First-principles data

With r2SCAN ΔSCF on r2SCAN+rVV10 geometries, we obtain for a surface Cu atom (bonded to O, and to N of the adsorbate; 0.3 Å below the adsorbate-free surface's top heavy atom) beside intact adsorbed SiMe2(NMe2)2 on clean (111)-oriented Cu₂O surface (adsorbed at a surface density of 0.81 × 10¹⁴ per cm²) (remark: its lab check passed, but had no case like this; another termination may be more stable; the surface is metastable, as it has a lower form; its calibration, in a metal, may not carry over; less sure for a transition metal in a compound) a core-level Cu 2p3/2 binding energy (from the vacuum level of the adsorbate-free surface, calibrated to one measured line) of 937.73 eV.